{"formula": "amorphous SiO2 surface with an OH density of 4.1 nm⁻²", "case": "reaction [C6H5O3P]H* + Ru(EtCp)2 → [C6H5O3P]Ru(EtCp)* + EtCpH (Ru(EtCp)2 = bis(ethylcyclopentadienyl)ruthenium) at a full inhibitor layer of phenylphosphonic acid (bound by PhPO3H2 + OH* → PC6H6O3* + H2O; 3.4 per nm²), supercell area of 1.45 nm²", "xc": "r2SCAN+rVV10", "remark": "not checked against measurements; one patch of a glass that a learned potential made; the slab has a lower form", "energy change of reaction from isolated reactants to adsorbed products [eV]": 0.49, "reaction energy to the fully separated products, referenced to the separated reactants [eV]": 1.30}
{"formula": "clean (110) surface of molybdenum", "case": "reaction [C5H14NSi]* + Ta(NtBu)(NMe2)3 → NMe2* + [C5H14NSi]Ta(NtBu)(NMe2)2* (Ta(NtBu)(NMe2)3 = (tert-butylimido)tris(dimethylamido)tantalum) at a full inhibitor layer of (dimethylamino)trimethylsilane (bound by SiMe3(NMe2) → SiC5H14N* + ½ H2; 2.0 per nm²), supercell area of 1.54 nm²", "xc": "rev-vdW-DF2//r2SCAN+rVV10", "remark": "not checked against measurements", "energy change of reaction from isolated reactants to adsorbed products [eV]": 0.27}
{"formula": "bare W(110)", "case": "reaction AlMe2(OiPr) → AlMe(OiPr)* + Me* (AlMe2(OiPr) = isopropoxodimethylaluminium) at a full inhibitor layer of aniline (bound by aniline → C6H6N* + ½ H2; 2.7 per nm²), 1.48 nm² cell", "xc": "r2SCAN+rVV10", "remark": "not checked against measurements; the inhibitors move aside, over an unknown barrier", "energy change of reaction from isolated reactants to adsorbed products [eV]": -0.56}
{"formula": "amorphous HfO2 surface with an OH density of 6.7 nm⁻²", "case": "reaction [C6H6O3P]* + HfCl4 → Cl* + [C6H6O3P]HfCl3* at a full inhibitor layer of phenylphosphonic acid (bound by PhPO3H2 + OH* → PC6H5O3* + H* + H2O; 3.3 per nm²), supercell area of 1.19 nm²", "xc": "HSE06-D3(BJ)//r2SCAN+rVV10", "remark": "not checked against measurements; in the adsorbed product the ligand only bridges to the surface; one patch of a glass that a learned potential made", "energy change of reaction from isolated reactants to adsorbed products [eV]": -1.44}
{"formula": "bare Cu(111)", "case": "reaction Ru(chd)(CO)3 → Ru(chd)(CO)2* + CO* (Ru(chd)(CO)3 = tricarbonyl(1,3-cyclohexadiene)ruthenium) at a full inhibitor layer of acetylacetone (enol) (bound by Hacac → C5H7O2* + ½ H2; 2.7 per nm²), 1.48 nm² cell", "xc": "rev-vdW-DF2//r2SCAN+rVV10", "remark": "not checked against measurements; the inhibitors move aside, over an unknown barrier", "energy change of reaction from isolated reactants to adsorbed products [eV]": -0.60}
{"formula": "amorphous Al2O3 surface with an OH density of 7.2 nm⁻²", "case": "reaction SiH3Cl → SiH3* + Cl* (with one of the surface's OH pulled off it and onto the Si in the product's settled form, so that the unit has no bond to the surface), supercell area of 1.11 nm²", "xc": "rev-vdW-DF2//r2SCAN+rVV10", "remark": "not checked against measurements; a product has no bond to the surface, and might desorb; one patch of a glass that a learned potential made; the slab has a lower form", "adsorbed-product state energy with respect to the isolated reactants (with annealing of the surface) [eV]": -0.94}
{"formula": "bare Co(0001)", "case": "reaction [C5H14NSi]* + CoCp(CO)2 → C5H5* + [C5H14NSi]Co(CO)2* (CoCp(CO)2 = dicarbonyl(cyclopentadienyl)cobalt) at a full inhibitor layer of (dimethylamino)trimethylsilane (bound by SiMe3(NMe2) → SiC5H14N* + ½ H2; 2.0 per nm²), less one molecule per cell,, 1.47 nm² cell", "xc": "optB88-vdW//r2SCAN+rVV10", "remark": "not checked against measurements", "energy change of reaction from isolated reactants to adsorbed products [eV]": -2.12}
{"formula": "bare TiN(100)", "case": "reaction GaCl3 → GaCl2* + Cl* at a full inhibitor layer of butanethiol (bound by BuSH → C4H9S* + ½ H2; 5.6 per nm²), less one molecule per cell,, 1.78 nm² cell", "xc": "r2SCAN+rVV10", "remark": "not checked against measurements; other bonds change too; the reference layer relaxed to a lower form", "energy change of reaction from isolated reactants to adsorbed products [eV]": -1.73}
{"formula": "amorphous WO3 with 4.1 OH per nm² (a model of tungsten's native oxide), carrying the product of O-H* + MoCp2H2 → O-MoH2(C5H5)* + CpH", "case": "reaction MoH2(C5H5)* + H2 → MoH3* + CpH, supercell area of 1.46 nm²", "xc": "HSE06-D3(BJ)//r2SCAN+rVV10", "remark": "not checked against measurements; one patch of a glass that a learned potential made", "reaction energy to the fully separated products, referenced to the separated reactants [eV]": 1.85}
{"formula": "clean (0001) surface of ruthenium", "case": "reaction Ru(tmm)(CO)3 → Ru(tmm)(CO)2* + CO* (Ru(tmm)(CO)3 = tricarbonyl(trimethylenemethane)ruthenium) at a full inhibitor layer of p-toluidine (bound by toluidine → C7H8N* + ½ H2; 1.9 per nm²), supercell area of 1.57 nm²", "xc": "r2SCAN+rVV10", "remark": "not checked against measurements; the inhibitors move aside, over an unknown barrier", "energy change of reaction from isolated reactants to adsorbed products [eV]": -1.52}
{"formula": "hydroxylated hexagonal La2O3(0001), with 10.0 OH per nm²", "case": "reaction O-H* + Hf(NMe2)4 → O-Hf(NMe2)3* + HNMe2 (Hf(NMe2)4 = tetrakis(dimethylamido)hafnium) at a full inhibitor layer of aniline (bound by aniline + OH* → C6H6N* + H2O; 3.3 per nm²), 1.20 nm² cell", "xc": "HSE06-D3(BJ)//r2SCAN+rVV10", "remark": "not checked against measurements; a product has no bond to the surface, and might desorb; a surface atom is drawn up, over an unknown barrier; the slab has a lower form; the surface has many forms, and lower ones may exist", "energy change of reaction from isolated reactants to adsorbed products [eV]": 1.34}
{"formula": "a-Ta2O5 (4.7 OH nm⁻²) bearing Ru(chd)(CO)2* from Ru(chd)(CO)3 → Ru(chd)(CO)2* + CO", "case": "reaction Ru(chd)(CO)2* + H2 → Ru(chd)(CO)(H2)* + CO, supercell area of 1.27 nm²", "xc": "optB88-vdW//r2SCAN+rVV10", "remark": "not checked against measurements; one patch of a glass that a learned potential made; the precursor's own reaction is doubtful; the slab has a lower form", "energy change of reaction from isolated reactants to adsorbed products [eV]": 1.10, "reaction energy to the fully separated products, referenced to the separated reactants [eV]": 1.52, "energy of desorption of the volatile product [eV]": 0.42}
{"formula": "(0001) face of 4H-SiC with a single hydrogen atom on every outermost silicon", "case": "reaction Ru(tmm)(CO)3 → Ru(tmm)(CO)2* + CO (Ru(tmm)(CO)3 = tricarbonyl(trimethylenemethane)ruthenium), supercell area of 0.98 nm²", "xc": "r2SCAN+rVV10", "remark": "not checked against measurements; on the hexagonally stacked one of this polytype's two terraces", "energy change of reaction from isolated reactants to adsorbed products [eV]": 1.06, "reaction energy to the fully separated products, referenced to the separated reactants [eV]": 1.19, "energy of desorption of the volatile product [eV]": 0.13}
{"formula": "β-Si3N4(0001) with 6.0 OH and 6.0 NH per nm², carrying the product of O-H* + RuCpEt(CO)2 → O-Ru(C5H5)(CO)2* + C2H6", "case": "reaction Ru(C5H5)(CO)2* + H2 → RuH(CO)2* + CpH, 1.50 nm² cell", "xc": "rev-vdW-DF2//r2SCAN+rVV10", "remark": "not checked against measurements; the slab has a lower form", "energy change of reaction from isolated reactants to adsorbed products [eV]": 0.32, "reaction energy to the fully separated products, referenced to the separated reactants [eV]": 1.57, "ΔE, separated reactants → separated products, annealed surface [eV]": 1.21, "energy of desorption of the volatile product [eV]": 1.25}
{"formula": "amorphous MoO3 with an OH density of 4.1 nm⁻², as a model of native Mo oxide", "case": "reaction Ru(EtCp)2 → C14H17Ru* + H* (by C-H scission; Ru(EtCp)2 = bis(ethylcyclopentadienyl)ruthenium) at a full inhibitor layer of (dimethylamino)trimethylsilane (bound by SiMe3(NMe2) + H* → SiC3H9* + C2H7N; 2.7 per nm²), less one molecule per cell,, supercell area of 1.46 nm²", "xc": "optB88-vdW//r2SCAN+rVV10", "remark": "not checked against measurements; a surface atom is drawn up, over an unknown barrier; one patch of a glass that a learned potential made", "energy change of reaction from isolated reactants to adsorbed products [eV]": -0.33}
{"formula": "bare C54-TiSi2(001)", "case": "reaction Ru(PhEt)(Et-chd) → Ru(PhEt)* + Et-chd* (with further changes of bonds; Ru(PhEt)(Et-chd) = (1-ethyl-1,4-cyclohexadiene)(ethylbenzene)ruthenium), 1.57 nm² cell", "xc": "rev-vdW-DF2//r2SCAN+rVV10", "remark": "not checked against measurements; other bonds change too; the slab has a lower form", "energy change of reaction from isolated reactants to adsorbed products [eV]": -3.21}